DFT results

With PET-OMat-S (machine-learned potential), we obtain for Na2CrO4 (space group R-3) (+1% biaxial strain in the (0001) plane, other dimensions held) an energy relative to the unstrained structure of 0.315 meV atom⁻¹ and a mean in-plane stress σ$_∥$ (positive = tensile) of 0.296 GPa.